First-principles data

Crystal	Case	Functional	Remark	Average initial-state O 1s core-level binding energy shift relative to the same atoms in the defect-free structure [eV]
non-crystalline InGaZnO<sub>4</sub>	14 O atoms (those within 4 Å of the defect) at an O vacancy holding one H (charge +1; as H on metal; the missing O was bonded to 2 In, 1 Ga and 1 Zn; nearest metals In at 2.0 Å, Zn at 2.1 Å, Ga at 2.2 Å, In at 2.8 Å and Zn at 3.2 Å)	r²SCAN	not checked against measurements; a learned potential made the glass; without the cell's charged background, about 0.2 eV higher per unit of positive charge	0.19